Simulation summary

interstitial O near the interface of SiO2 on 4H-SiC(11-20), 0.6 Å into the amorphous SiO2 from interface 1, bonded to 2 Si at charge +2, bonded to 2 Si at charge -2
functional: DFT-HSE06
remark: one site in one model; its rebonding leaves an atom further out short of a bond; the defect moves or rebonds away from this site; not converged with the cell's size; its depth differs with its charge; this method missed its lab check
effective electron correlation energy, U_eff, of the defect in charge state -1: -0.82 eV